DFT results

In experiments on LiNbO3 (R3c), the band gap is 4.0 eV (approximate value). According to DFT-PBE, ferroelectric LiNbO3 (space group R3c) has a calculated widest band gap in the vicinity of the Fermi level of 3.526 eV and a calculated gap between the highest occupied and lowest unoccupied levels of 3.526 eV.